First-principles data

rev-vdW-DF2 predicts that cyclo[C(CH₃)(Si)CHCHCHCH] adsorbed on the mixed Sc/Si termination of ScSi(010), axes labelled c < a < b (remark: some starts fell apart, so it may be short-lived) has a shortest adsorbate-surface Si-Si bond length of 2.32 Å, a shortest adsorbate-to-substrate Si–Sc bond distance of 2.73 Å, a shortest adsorbate-to-substrate C–Sc bond distance of 2.79 Å, a longest carbon-carbon bond length in the adsorbate of 1.54 Å and a C-Si bond length of the adsorbed species of 2.01 Å.